{"formula": "gas-phase reaction SnF4(NCMe) → SnF4 + MeCN", "case": "NCMe: acetonitrile", "xc": "a collision-limit estimate on ωB97M-V//PBE0-D3(BJ)", "remark": "not checked against measurements", "maximum possible log10 k∞ at 200 °C, k∞ in s⁻¹": 9.0, "maximum possible log10 k∞ at 300 °C, k∞ in s⁻¹": 10.4, "maximum possible log10 k∞ at 400 °C, k∞ in s⁻¹": 11.4}
{"formula": "reaction of Al(N(CH₃)₂)2* with RuCl₂(CO)₃* to form Al(N(CH₃)₂)2Cl* and RuCl(CO)₃* on Al-terminated RuAl(100)", "xc": "RPBE//rev-vdW-DF2", "remark": "this method puts whole depositions too far uphill", "reaction energy for separately adsorbed reactants and products [eV]": -0.85}
{"formula": "zinc blende gallium(III) arsenide", "case": "Ti_Ga center, M_tot = 0 μ_B at q = +1, M_tot = 1 μ_B at q = 0", "experiment": "GaAs (F-43m): defect level above the valence band = 0.6 eV (for Ti, donor, Ti3+/Ti4+, Ga site, capacitance spectroscopy), defect level below the conduction band = 1 eV (for Ti, donor, substitutional, DLTS and capacitance transient)", "xc": "HISS", "remark": "this method missed its lab check", "(0/1+) level relative to the valence band maximum [eV]": 0.07, "(0/1+) level's depth below the conduction band minimum [eV]": 1.65}
{"formula": "conversion of adsorbed Al(CH₃)₂Cl and adsorbed TiCl₄ into adsorbed Al(CH₃)₂Cl₂ and adsorbed TiCl₃ on Al-terminated Al₃Ti(110)", "xc": "harmonic transition-state theory on rev-vdW-DF2", "remark": "this method missed its lab check on barriers; close to its periodic image, so may depend on the cell's size", "base-10 logarithm of the per-site reverse rate constant in s⁻¹ at 300 °C and unit coverages": 4.1}